r2SCAN+rVV10 gives single Li atom on suspended single-layer 1T-HfS₂ with one V_S in the top face (as adsorbed, bottom-side approach) a QB(Li) of 0.91 e, a Hirshfeld spin population of Li, N↑ − N↓ of 0.00 μ_B, a total magnetic moment of 1 μ_B and a minimum Li–S distance of 2.38 Å.
r2SCAN meta-GGA predicts that cleavage through a sheet of interstitial Li in the (10-10) plane of AlN (P6₃mc) (wurtzite (B4), planar density of Li: 1.62 at./nm² (1 per 4 planar primitive cells), electrically neutral cell, cut through the 1.79 Å interlayer gap, termination: Al and N on both sides, Li in the crystal, pre-cleavage) has a net Bader charge of lithium of 0.83 e, a minimum Li-N distance of 1.924 Å and an out-of-plane expansion at the sheet of 0.06 Å.
r2SCAN meta-GGA predicts that an extra Li atom in hydrogenated amorphous silicon nitride (SiN:H) with 20% H (charge +1, mean over cells' lowest sites) (remark: the glass is a bond-switching model) has a QB(Li) of 0.90 e and a total magnetic moment of 0 μ_B.
r2SCAN meta-GGA gives Li on Al's site in RuAl (Pm-3m) a net Bader charge of lithium of 0.83 e, a Li magnetic moment of 0.0 μ_B, a V_rel of -1.4 Å³, a minimum Li-Ru distance of 2.58 Å and a minimum Li-Al distance of 2.97 Å.
r2SCAN meta-GGA gives Li on Pt's site at the coherent twin boundary on (111) in Pt (Fm-3m) a Bader charge on Li at the site closest to the fault plane of 0.87 e, a nearest-neighbor distance of Li on the site nearest the fault plane of 2.743 Å, a Bader charge on Li in the bulk-like region far from the fault of 0.87 e, a nearest-neighbor distance of Li far from the fault of 2.727 Å and a relaxation volume Ω_rel in the bulk-like region distant from the fault of -3.9 Å³.
r2SCAN meta-GGA gives an interstitial Li atom in ZrN (Fm-3m) a net Bader charge of lithium of 0.79 e, a Li magnetic moment of 0.0 μ_B, a V_rel of 7.5 Å³, a minimum Li-N distance of 1.92 Å and a minimum Li-Zr distance of 2.23 Å.
r2SCAN+rVV10 predicts that a single Li adatom on free-standing graphene with a divacancy whose reconstruction gives three five-membered and three seven-membered rings (adsorbed state, relaxed) has a QB(Li) of 0.92 e, a Hirshfeld spin population of Li, N↑ − N↓ of 0.00 μ_B, a total magnetic moment of 0 μ_B and a minimum Li–C distance of 2.23 Å.
r2SCAN meta-GGA predicts that Li on Cu's site at the extrinsic stacking fault on (111) in Cu (Fm-3m) has a Bader charge on Li at the site closest to the fault plane of 0.84 e, a nearest-neighbor distance of Li on the site nearest the fault plane of 2.538 Å, a Bader charge on Li in the bulk-like region far from the fault of 0.84 e, a nearest-neighbor distance of Li far from the fault of 2.539 Å and a relaxation volume Ω_rel in the bulk-like region distant from the fault of 0.4 Å³.
r2SCAN (VASP) gives interstitial Li at the extrinsic stacking fault on (111) in Ge (Fd-3m) (in the q = +1 charge state) a Bader charge of Li at the lowest-energy site in or adjacent to the fault of 0.9 e, a closest lithium–germanium contact at the energetically preferred site in or adjoining the fault of 2.684 Å, a Bader charge on Li in the bulk-like region far from the fault of 0.9 e and a shortest Li–Ge bond length far from the fault of 2.533 Å.
r2SCAN meta-GGA predicts that an excess Li atom in non-crystalline CaMgSi₂O₆ (+1 charge state, average over supercells) (remark: a learned potential made the glass) has an atoms-in-molecules charge of Li at the migration TS of 0.90 e, a M_tot (migration transition state) of 0 μ_B, a distance from Li to its nearest atom at the transition state of migration of 1.84 Å and an E_strain of the glass (transition state of migration) of 1.07 eV.
r2SCAN meta-GGA predicts that an excess Li atom in non-crystalline Nb₂O₅ (+1 charge state, average over supercells) (remark: a learned potential made the glass) has an atoms-in-molecules charge of Li at the migration TS of 0.91 e, a M_tot (migration transition state) of 0 μ_B, a distance from Li to its nearest atom at the transition state of migration of 1.88 Å and an E_strain of the glass (transition state of migration) of 0.68 eV.
r2SCAN meta-GGA predicts that Li migration by the vacancy mechanism in CuAl2 (I4/mcm) (on Al's site, paired with a vacancy of Al) has a QB(Li, TS) from Bader charge analysis of 0.85 e, a Li magnetic moment at the saddle point of 0.0 μ_B, a relaxation volume ΔV_rel at the transition state of -5.6 Å³, a shortest Li-Cu interatomic distance at the saddle point of 2.60 Å and a shortest Li-Al interatomic distance at the saddle point of 2.84 Å.
r2SCAN meta-GGA predicts that an excess Li atom in non-crystalline Si₂N₂O (0 charge state, average over supercells) (remark: a learned potential made the glass; charge or spin leaves the guest in some cells) has an atoms-in-molecules charge of Li at the migration TS of 0.90 e, a M_tot (migration transition state) of 1 μ_B, a distance from Li to its nearest atom at the transition state of migration of 1.79 Å and an E_strain of the glass (transition state of migration) of 2.54 eV.
r2SCAN+rVV10 gives GaSe monolayer, free-standing, with one top-side Se point vacancy and one Li atom (adatom arriving from the upper side, at its relaxed position) a QB(Li) of 0.91 e, a Hirshfeld spin population of Li, N↑ − N↓ of 0.02 μ_B, a total magnetic moment of 1 μ_B and a minimum Li–Se distance of 2.46 Å.